First-principles data

The (10$\bar{1}$0) surface of Ni$_3$Pd (space group R$\bar{3}$m, #166) (5.9 Å thick film) was studied in PBEsol, where its WF equals 4.94 eV.
Sn$_2$CuCo (space group P$\bar{6}$m2, #187) was studied in HSE06, where its electronic DOS in a window of about ±0.4 eV centered on the Fermi energy equals 0.442 states/eV per atom.
Within r2SCAN, Cs2CeI6 (space group P-3m1) is found to have a formation energy of -1.75 eV/atom.
Within mBEEF, the (100) surface of CaP$_3$ (calcium triphosphide) (space group C2/m, #12) (7.9 Å thick film) is found to have an EA of 4.14 eV.
Within rMS-RPBEl, ZnCdGaNO2 (space group P21) (remark: doubtful: it includes the strain energy of another functional's geometry) is found to have a ΔE$_{mix}$ vs. Cmc21 Zn$_2$GaNO$_2$ and Cmc21 Cd$_2$GaNO$_2$ of 1.547 meV/atom.
Within PBEsol, neutral interstitial Cu (Cu$_{\mathrm{i}}$) in K$_5$RbAs$_2$ (space group P3m1, #156) (24-atom cell, chemical potentials of the pure elements) is found to have a ΔE$_f$ of 1.38 eV.
Within r2SCAN, the (100) surface of GaNi$_3$Pt$_4$ (space group I4/mmm, #139) (9.6 Å thick film) is found to have an electronic DOS in a window of about ±0.2 eV centered on the Fermi energy of 0.730 states/eV per atom, a DOS spin polarization near E$_F$ of -49.57 % and a max. atomic spin moment m$_s$ of 1.076 μB.
Within vdW-DF, Bi on the Hf site (BiHf) (next to 2 S, 1 Se and 3 Te) in Hf$_3$S$_2$SeTe$_3$ (space group Cm, #8) (on 1 of 9 sublattice sites) is found to have an electronic DOS in a window of about ±0.4 eV centered on the Fermi energy of 0.205 states/eV per atom.